First-principles data

[r2SCAN+D3(BJ)] SnZr2Se3S3 in P1: mass density = 4.732 g cm⁻³, average nearest-neighbor distance = 2.589 Å, lattice parameter a = 6.106 Å, b = 6.455 Å, cell parameter along the c axis = 6.495 Å, Sn-site bond length averaged over the 6 nearest neighbours = 2.647 Å
[r2SCAN meta-GGA] Ta2Nb3TiC6 in P3m1: mass density = 9.540 g cm⁻³, average nearest-neighbor distance = 2.220 Å, lattice parameter a = 3.150 Å, cell parameter along the c axis = 15.41 Å, Ti-site bond length averaged over the 6 nearest neighbours = 2.203 Å